According to HSE, AlSb (aluminum antimonide) (temperature: 300) has a highest principal lattice thermal conductivity at 300 K from the Peierls–Boltzmann equation with the HSE06 hybrid functional of 60.61 W m⁻¹ K⁻¹, an average isotopically pure lattice thermal conductivity at 300 K (BTE, HSE06) of 63.87 W m⁻¹ K⁻¹, a relative weight of the four-phonon channel in the scattering of phonons that carry heat, from HSE06-based Boltzmann transport at 300 K of 22.7 %, a κ-weighted median phonon MFP (HSE06, BTE, 300 K) of 340.2 nm, an a-axis lattice thermal conductivity at 300 K (BTE, HSE06) of 60.61 W m⁻¹ K⁻¹ and a b-axis lattice thermal conductivity at 300 K (HSE06, phonon BTE) of 60.61 W m⁻¹ K⁻¹. As measured, it has a thermal conductivity of 60 W/(m K) (298 K, undoped). According to HSE, ordered Mg₀.₂₅Hg₀.₂₅Zn₀.₅Se (I-42m) (temperature: 300) has a highest principal lattice thermal conductivity at 300 K from the Peierls–Boltzmann equation with the HSE06 hybrid functional of 3.42 W m⁻¹ K⁻¹, an average isotopically pure lattice thermal conductivity at 300 K (BTE, HSE06) of 3.36 W m⁻¹ K⁻¹, a relative weight of the four-phonon channel in the scattering of phonons that carry heat, from HSE06-based Boltzmann transport at 300 K of 20.8 %, a κ-weighted median phonon MFP (HSE06, BTE, 300 K) of 64.4 nm, an a-axis lattice thermal conductivity at 300 K (BTE, HSE06) of 3.42 W m⁻¹ K⁻¹ and a b-axis lattice thermal conductivity at 300 K (HSE06, phonon BTE) of 3.42 W m⁻¹ K⁻¹. At the HSE level, zinc-blende GeSi (F-43m) shows a highest principal lattice thermal conductivity at 300 K from the Peierls–Boltzmann equation with the HSE06 hybrid functional of 136.17 W m⁻¹ K⁻¹ and a κ_L enhancement of the isotopically pure crystal over natural abundance at 300 K in HSE06 of 49.9 %. According to HSE, perovskite calcium stannate has a highest principal lattice thermal conductivity at 300 K from the Peierls–Boltzmann equation with the HSE06 hybrid functional of 6.98 W m⁻¹ K⁻¹. At the HSE level, defect chalcopyrite manganese thiogallate (temperature: 300) (remark: without scattering by spins) shows a highest principal lattice thermal conductivity at 300 K from the Peierls–Boltzmann equation with the HSE06 hybrid functional of 14.79 W m⁻¹ K⁻¹, an average isotopically pure lattice thermal conductivity at 300 K (BTE, HSE06) of 11.94 W m⁻¹ K⁻¹, an a-axis lattice thermal conductivity at 300 K (BTE, HSE06) of 10.31 W m⁻¹ K⁻¹, a b-axis lattice thermal conductivity at 300 K (HSE06, phonon BTE) of 10.31 W m⁻¹ K⁻¹ and a BTE-predicted c-direction phonon thermal conductivity κ_ph at 300 K in HSE06 of 14.79 W m⁻¹ K⁻¹. At the HSE level, ordered Mg₀.₈Cd₀.₂Se (P3m1) (temperature: 300) shows a highest principal lattice thermal conductivity at 300 K from the Peierls–Boltzmann equation with the HSE06 hybrid functional of 11.12 W m⁻¹ K⁻¹, an average isotopically pure lattice thermal conductivity at 300 K (BTE, HSE06) of 9.51 W m⁻¹ K⁻¹, a relative weight of the four-phonon channel in the scattering of phonons that carry heat, from HSE06-based Boltzmann transport at 300 K of 15.3 %, a κ-weighted median phonon MFP (HSE06, BTE, 300 K) of 59.4 nm, an a-axis lattice thermal conductivity at 300 K (BTE, HSE06) of 11.12 W m⁻¹ K⁻¹ and a b-axis lattice thermal conductivity at 300 K (HSE06, phonon BTE) of 11.12 W m⁻¹ K⁻¹. According to HSE, VMgO₃ (Cmcm) (temperature: 300) (remark: without scattering by spins) has a highest principal lattice thermal conductivity at 300 K from the Peierls–Boltzmann equation with the HSE06 hybrid functional of 15.91 W m⁻¹ K⁻¹, an average isotopically pure lattice thermal conductivity at 300 K (BTE, HSE06) of 14.86 W m⁻¹ K⁻¹, an a-axis lattice thermal conductivity at 300 K (BTE, HSE06) of 15.68 W m⁻¹ K⁻¹, a b-axis lattice thermal conductivity at 300 K (HSE06, phonon BTE) of 12.70 W m⁻¹ K⁻¹ and a BTE-predicted c-direction phonon thermal conductivity κ_ph at 300 K in HSE06 of 15.91 W m⁻¹ K⁻¹. According to HSE, Al₂SiTe (I-42d) (temperature: 300) has a highest principal lattice thermal conductivity at 300 K from the Peierls–Boltzmann equation with the HSE06 hybrid functional of 16.40 W m⁻¹ K⁻¹, an average isotopically pure lattice thermal conductivity at 300 K (BTE, HSE06) of 16.72 W m⁻¹ K⁻¹, a relative weight of the four-phonon channel in the scattering of phonons that carry heat, from HSE06-based Boltzmann transport at 300 K of 8.1 %, a κ-weighted median phonon MFP (HSE06, BTE, 300 K) of 191.5 nm, an a-axis lattice thermal conductivity at 300 K (BTE, HSE06) of 16.40 W m⁻¹ K⁻¹ and a b-axis lattice thermal conductivity at 300 K (HSE06, phonon BTE) of 16.40 W m⁻¹ K⁻¹. At the HSE level, tetragonal strontium molybdate shows a highest principal lattice thermal conductivity at 300 K from the Peierls–Boltzmann equation with the HSE06 hybrid functional of 3.19 W m⁻¹ K⁻¹. At the HSE level, ZnSe (zinc selenide) (P6₃mc) shows a highest principal lattice thermal conductivity at 300 K from the Peierls–Boltzmann equation with the HSE06 hybrid functional of 15.69 W m⁻¹ K⁻¹. At the HSE level, kesterite-type ZnAg₂GeS₄ (temperature: 300) shows a highest principal lattice thermal conductivity at 300 K from the Peierls–Boltzmann equation with the HSE06 hybrid functional of 1.14 W m⁻¹ K⁻¹, an average isotopically pure lattice thermal conductivity at 300 K (BTE, HSE06) of 1.11 W m⁻¹ K⁻¹, a relative weight of the four-phonon channel in the scattering of phonons that carry heat, from HSE06-based Boltzmann transport at 300 K of 28.9 %, a κ-weighted median phonon MFP (HSE06, BTE, 300 K) of 32.5 nm, an a-axis lattice thermal conductivity at 300 K (BTE, HSE06) of 1.14 W m⁻¹ K⁻¹ and a b-axis lattice thermal conductivity at 300 K (HSE06, phonon BTE) of 1.14 W m⁻¹ K⁻¹. At the HSE level, ordered AgIn₀.₅Ga₀.₅S₂ (I-42m) shows a highest principal lattice thermal conductivity at 300 K from the Peierls–Boltzmann equation with the HSE06 hybrid functional of 2.11 W m⁻¹ K⁻¹ and a κ_L enhancement of the isotopically pure crystal over natural abundance at 300 K in HSE06 of 0.51 %.